compound  space group  system  theory  result
monoclinic RuCo2NiSi8  C2/m, monoclinic  (100) plane strained biaxially by +2%  GFN1-xTB (tight binding)  volume 15 Å3/atom
rhombohedral MgCdSn2O6  R3, rhombohedral  +2% biaxial strain parallel to (0001), zero out-of-plane strain  r²SCAN  calculated electronic band gap 1.9 eV
tetragonal KYHf2O6  P4/mmm, tetragonal  -  GGA-PBEsol  calculated smallest valence-to-conduction band gap at the same k-point 3.323 eV
orthorhombic TiMo  Cmmm, orthorhombic  +3% [001] uniaxial strain, lateral dimensions fixed  LDA  lowest zone-centre optic mode frequency (negative when imaginary) 175.0 cm-1